DFT results

| formula | case | method | remark | result |
|---|---|---|---|---|
| reaction Al(C2H5)(acac)* → Al(acac)* + C2H5* on Al-terminated RuAl(100) | acac: acetylacetonate | rev-vdW-DF2 | - | Al-C distance in the transition state (breaking bond) 2.41 Å; magnitude of the transition state's imaginary frequency (rigid slab) 430 cm-1; net Bader charge on the adsorbate in the transition state -2.53 e; zero-point correction to the forward barrier -0.08 eV |
| amorphous InGaZnO4 with 6.9 OH per nm² | N atom (in C6H17N2OZr; bonded to 2 C and Zr) of the adsorbed product of the step O-Zr(NEtMe)3* + H2O → O-Zr(NEtMe)2(OH)* + HNEtMe (earlier: Zr(NEtMe)4 binds at O-H and loses NEtMe as HNEtMe), coverage 0.86 per nm² | PBEsol ΔSCF on r2SCAN+rVV10 geometries | not checked against measurements; one small patch, and a learned potential made the glass; the surface is metastable, as it has a lower form; the product may have lower forms | core-level N 1s binding-energy shift (relative to N bonded to 2 C and Zr in gaseous Zr(NEtMe)4) -0.11 eV |